{"compound": "wurtzite AlN", "system": "defect pair of Al-site Ge and a N vacancy, charge +1, spin 1/2, about Cs symmetry, nucleus: N with 4 Al at 1.86 to 1.92 Å, 4.36 Å from the atom with the most spin, mean of 2 alike", "method": "r²SCAN on HSE06 geometries", "¹⁴N NQCC [MHz]": 0.40, "N↑ − N↓ in the atom's Voronoi cell [electrons]": 0.027}